Crystal, Space group, System, Method, Calculated gap between filled and empty levels [eV]
Ga₇NP₂As₄, "P1, triclinic", "substitutional tin on the arsenic site (site 4 of 4), 1 out of 8", LDA, 0.000